Simulation summary

Cu2SnSeS2 in Cmc21 / the study of doping limits (r2SCAN+rVV10, against HSE06's band edges) / n-type doping limit below the conduction-band bottom: -0.13 eV / p-type doping limit above the valence-band top: -0.52 eV
BaCu2GeS4 in P3121 / the study of doping limits (r2SCAN+rVV10, against HSE06's band edges) / n-type doping limit below the conduction-band bottom: 1.05 eV / p-type doping limit above the valence-band top: 0.15 eV
Sr6ZrO8 in Fm-3m / the study of doping limits (r2SCAN, against HSE06's band edges) / n-type doping limit below the conduction-band bottom: -0.05 eV / p-type doping limit above the valence-band top: 1.63 eV / lower doping limit: -0.05 eV
MgGa2SiN4 in I-42m / the study of doping limits (r2SCAN, against HSE06's band edges) / n-type doping limit below the conduction-band bottom: 0.395 eV / p-type doping limit above the valence-band top: 1.71 eV
Cs2Cu2TiSe4 in P42/mcm / the study of doping limits (r2SCAN+rVV10, against HSE06's band edges) / n-type doping limit below the conduction-band bottom: 0.32 eV / p-type doping limit above the valence-band top: 0.06 eV / lower doping limit: 0.06 eV
SnGe2O6 in C2/c / the study of doping limits (r2SCAN, against HSE06's band edges) / n-type doping limit below the conduction-band bottom: -1.04 eV
rhombohedral aluminium carbide in R-3m / the study of doping limits (r2SCAN+rVV10, against HSE06's band edges) / n-type doping limit below the conduction-band bottom: -0.18 eV / p-type doping limit above the valence-band top: 0.08 eV / higher doping limit: 0.08 eV
Mg2CdZnSe4 in I-42m / the study of doping limits (r2SCAN+rVV10, against HSE06's band edges) / n-type doping limit below the conduction-band bottom: -0.26 eV / p-type doping limit above the valence-band top: 0.11 eV
chalcopyrite magnesium silicon arsenide / the study of doping limits (r2SCAN+rVV10, against HSE06's band edges) / n-type doping limit below the conduction-band bottom: 0.04 eV / p-type doping limit above the valence-band top: 0.04 eV / higher doping limit: 0.04 eV
Pb2HfTiO6 in I4mm / the study of doping limits (r2SCAN, against HSE06's band edges) / n-type doping limit below the conduction-band bottom: 1.04 eV
ScAlCO in P63mc / the study of doping limits (r2SCAN+rVV10, against HSE06's band edges) / n-type doping limit below the conduction-band bottom: -0.58 eV / p-type doping limit above the valence-band top: 0.34 eV / lower doping limit: -0.58 eV
TiW2O8 in P2/c / the study of doping limits (r2SCAN, against HSE06's band edges) / n-type doping limit below the conduction-band bottom: 0.39 eV
Cu2BeSiTe4 in I-42m / the study of doping limits (r2SCAN+rVV10, against HSE06's band edges) / n-type doping limit below the conduction-band bottom: 0.71 eV / p-type doping limit above the valence-band top: -0.24 eV
ordered CdSe0.75S0.25 in Pmn21 / the study of doping limits (r2SCAN, against HSE06's band edges) / n-type doping limit below the conduction-band bottom: -0.955 eV
CdIn4Sb4S in R3m / the study of doping limits (r2SCAN+rVV10, against HSE06's band edges) / n-type doping limit below the conduction-band bottom: -0.17 eV / p-type doping limit above the valence-band top: -0.32 eV / lower doping limit: -0.32 eV
CuAlTeS in Cc / the study of doping limits (r2SCAN, against HSE06's band edges) / n-type doping limit below the conduction-band bottom: 1.35 eV / p-type doping limit above the valence-band top: -0.05 eV
SrGeSe2 in P21/c / the study of doping limits (r2SCAN, against HSE06's band edges) / n-type doping limit below the conduction-band bottom: 0.68 eV
Cu2MgSnTe4 in I-42m / the study of doping limits (r2SCAN, against HSE06's band edges) / n-type doping limit below the conduction-band bottom: 0.40 eV / p-type doping limit above the valence-band top: 0.05 eV
SrCaSn in Pnma / the study of doping limits (r2SCAN+rVV10, against HSE06's band edges) / n-type doping limit below the conduction-band bottom: -0.781 eV / p-type doping limit above the valence-band top: -0.68 eV
SrBe2N2 in I4/mcm / the study of doping limits (r2SCAN, against HSE06's band edges) / n-type doping limit below the conduction-band bottom: -0.93 eV / p-type doping limit above the valence-band top: 0.41 eV / lower doping limit: -0.93 eV
wurtz-stannite Ag2CdSiS4 / the study of doping limits (r2SCAN+rVV10, against HSE06's band edges) / n-type doping limit below the conduction-band bottom: 0.99 eV / p-type doping limit above the valence-band top: 0.17 eV / higher doping limit: 0.99 eV
BaPb2O2Te in P21/m / the study of doping limits (r2SCAN+rVV10, against HSE06's band edges) / n-type doping limit below the conduction-band bottom: -0.02 eV / p-type doping limit above the valence-band top: 0.01 eV
rutile stannic oxide in P42/mnm / the study of doping limits (r2SCAN, against HSE06's band edges) / n-type doping limit below the conduction-band bottom: -2.52 eV / p-type doping limit above the valence-band top: 0.58 eV
Cu2GeSeS2 in Cmc21 / the study of doping limits (r2SCAN, against HSE06's band edges) / n-type doping limit below the conduction-band bottom: 0.33 eV / p-type doping limit above the valence-band top: -0.37 eV / lower doping limit: -0.37 eV
β-strontium carbodiimide / the study of doping limits (r2SCAN, against HSE06's band edges) / n-type doping limit below the conduction-band bottom: -0.56 eV / p-type doping limit above the valence-band top: 1.24 eV
LaBiOSe2 in P4/nmm / the study of doping limits (r2SCAN+rVV10, against HSE06's band edges) / n-type doping limit below the conduction-band bottom: -0.39 eV / p-type doping limit above the valence-band top: 0.17 eV
Ba2CaMoO6 in Fm-3m / the study of doping limits (r2SCAN, against HSE06's band edges) / n-type doping limit below the conduction-band bottom: -0.85 eV
Ca2LaTaO6 in Pc / the study of doping limits (r2SCAN, against HSE06's band edges) / n-type doping limit below the conduction-band bottom: 1.37 eV / p-type doping limit above the valence-band top: 2.20 eV / lower doping limit: 1.37 eV
K2HgO2 in I4/mmm / the study of doping limits (r2SCAN, against HSE06's band edges) / n-type doping limit below the conduction-band bottom: -0.56 eV
β-zinc diphosphide / the study of doping limits (r2SCAN, against HSE06's band edges) / n-type doping limit below the conduction-band bottom: -0.46 eV / p-type doping limit above the valence-band top: -0.89 eV
CuZn2AlSe4 in I-42m / the study of doping limits (r2SCAN, against HSE06's band edges) / n-type doping limit below the conduction-band bottom: 0.87 eV / p-type doping limit above the valence-band top: 0.30 eV / lower doping limit: 0.30 eV
Sb2OSe2 in C2/m / the study of doping limits (r2SCAN+rVV10, against HSE06's band edges) / n-type doping limit below the conduction-band bottom: -0.05 eV / p-type doping limit above the valence-band top: 0.61 eV